[AM05] MgZn₆Se₅Te₂ (space group R3m), neutral vacancy on the Se sublattice (site 3 of 5), pure-element reservoirs, 42-atom supercell (remark: doubtful: it includes the strain energy of another functional's geometry): E_f = 3.70 eV
[GGA-PBEsol] Sr₃PtGa₃Ge₂ (space group P31m), neutral vacancy on the Sr sublattice, pure-element reservoirs, 27-atom supercell (remark: doubtful: this method may have relaxed the cell to another structure than the given one): E_f = 3.01 eV
[r²SCAN] TiTaCr₄ (space group F-43m), neutral vacancy on the Ti sublattice, pure-element reservoirs, 24-atom supercell: E_f = 5.33 eV
[OFR2] Ta3WC3 (space group R3m), neutral O interstitial, 28-atom cell, from the pure elements (remark: doubtful: it includes the strain energy of another functional's geometry): E_f = -2.82 eV
[LDA] K2PbSeTe (space group P21/m), neutral Te-on-Se antisite, 40-atom cell, from the pure elements (remark: doubtful: it includes the strain energy of another functional's geometry): E_f = 0.33 eV
[r2SCAN-L] AuCu₆Ga (space group P-6m2), neutral vacancy on the Cu sublattice (site 1 of 2), pure-element reservoirs, 24-atom supercell (remark: doubtful: it includes the strain energy of another functional's geometry): E_f = 0.66 eV
[vdW-DF3-opt1] Ga₅As₂Sb₃ (space group Cm), neutral vacancy on the As sublattice (site 1 of 2), pure-element reservoirs, 30-atom supercell (remark: doubtful: it includes the strain energy of another functional's geometry): E_f = 2.66 eV
[HSE] In7AlP8 (space group Fmm2), neutral P interstitial, 32-atom cell, from the pure elements (remark: doubtful: it includes the strain energy of another functional's geometry): E_f = 3.79 eV
[PET-OMAD-S (machine-learned potential)] PtPdAuBi (space group F-43m), neutral vacancy on the Bi sublattice, pure-element reservoirs, 32-atom supercell: E_f = 1.20 eV
[r2SCAN+SOC] CaPt₄Al₆ (space group P-6m2), neutral Al on the Pt site (10-fold site), pure-element reservoirs, 66-atom supercell (remark: doubtful: it includes the strain energy of another functional's geometry): E_f = 1.86 eV
[GGA-PBEsol] Ga₃Se₄ (space group P-43m), neutral interstitial C atom, Se-rich limit, 28-atom supercell: E_f = 2.48 eV
[HSE] TaNbW₆ (space group Cmmm), neutral vacancy on the Nb sublattice, pure-element reservoirs, 32-atom supercell (remark: doubtful: it includes the strain energy of another functional's geometry): E_f = 5.34 eV
[LDA] Sc₃In₅ (space group Cmmm), neutral vacancy on the In sublattice (site 3 of 3), In-rich limit, 32-atom supercell (remark: doubtful: it includes the strain energy of another functional's geometry): E_f = 1.89 eV
[GGA-PBEsol] Sc₂CuAl (space group P4/mmm), neutral vacancy on the Al sublattice, pure-element reservoirs, 32-atom supercell (remark: doubtful): E_f = 2.06 eV
[r2SCAN+SOC] Sc₅Ir₆Sn (space group C2/m), neutral Ir on the Sc site (site 2 of 3), pure-element reservoirs, 24-atom supercell (remark: doubtful: it includes the strain energy of another functional's geometry): E_f = 3.45 eV
[HSE] TiCoAl (space group Cmcm), neutral vacancy on the Al sublattice, pure-element reservoirs, 36-atom supercell (remark: doubtful: it includes the strain energy of another functional's geometry): E_f = 3.41 eV
[r²SCAN] Na₂Li₂HfO₄ (space group C2/m), neutral vacancy on the Na sublattice, pure-element reservoirs, 27-atom supercell: E_f = 4.13 eV
[optB88-vdW] HfPd₄Te₅Se₅ (space group P3m1), neutral vacancy on the Te sublattice (site 3 of 5), pure-element reservoirs, 45-atom supercell (remark: doubtful: it includes the strain energy of another functional's geometry): E_f = 0.79 eV
[rMS-RPBEl] Pt₃In₈Ga (space group Pm-3m), neutral vacancy on the Pt sublattice, pure-element reservoirs, 24-atom supercell (remark: doubtful: it includes the strain energy of another functional's geometry): E_f = 2.01 eV
[MACE-MPA-0 (machine-learned potential)] CdIn₂GeN₄ (space group I-42m), neutral vacancy on the Cd sublattice, pure-element reservoirs, 32-atom supercell: E_f = 2.99 eV
[GGA-PBEsol] Nb15In (space group Pm-3m), neutral In-on-Nb antisite (site 2 of 4), 32-atom cell, In-rich: E_f = -0.15 eV
[r2SCAN+SOC] Ca2Pt2GaSn3 (space group Cm), neutral Ga vacancy, 32-atom cell, from the pure elements (remark: doubtful: it includes the strain energy of another functional's geometry): E_f = 1.05 eV
[GGA-PBEsol] ScAgZrSe4 (space group Imma), neutral Sc vacancy, 28-atom cell, from the pure elements: E_f = 6.36 eV
[MACE-MPA-0 (machine-learned potential)] La₅Pd₂Au (space group I4/mcm), neutral Au on the La site (14-fold site), pure-element reservoirs, 32-atom supercell: E_f = -1.40 eV